* Re on Ta's site in amorphous Ta39Al14N47, mean over sites: RPBE on r2SCAN geometries (remark: not checked against measurements; a learned potential made the glass; some hops don't start from their lowest state; sites were chosen for an easy hop of the host's atom) binding energy to a neighboring Ta vacancy (positive = attractive) -0.28 eV, activation barrier for a jump into an adjacent vacant Ta site 1.15 eV, activation energy of the vacancy hop relative to that of Ta itself (difference in barriers minus vacancy binding) 0.00 eV
* Ge atom occupying an Ta site in amorphous Ta₄N, averaged over sites: PBEsol on r2SCAN geometries (remark: not checked against measurements; a learned potential made the glass; some hops don't start from their lowest state; some hops differ from the host atom's; sites were chosen for an easy hop of the host's atom) binding energy to a neighboring Ta vacancy (positive = attractive) 0.03 eV
* Pt atom occupying an Ta site in amorphous Ta₃₉Al₁₄N₄₇, averaged over sites: RPBE on r2SCAN geometries (remark: not checked against measurements; a learned potential made the glass; some hops don't start from their lowest state; some hops differ from the host atom's; sites were chosen for an easy hop of the host's atom) binding energy to a neighboring Ta vacancy (positive = attractive) -0.49 eV, activation energy of the vacancy hop relative to that of Ta itself (difference in barriers minus vacancy binding) 0.17 eV
* Re atom occupying an Ta site in amorphous Ta₇₅Si₂₅, averaged over sites: r²SCAN (remark: not checked against measurements; a learned potential made the glass; sites were chosen for an easy hop of the host's atom) binding energy to a neighboring Ta vacancy (positive = attractive) -0.08 eV, activation barrier for a jump into an adjacent vacant Ta site 1.44 eV, activation energy of the vacancy hop relative to that of Ta itself (difference in barriers minus vacancy binding) 1.03 eV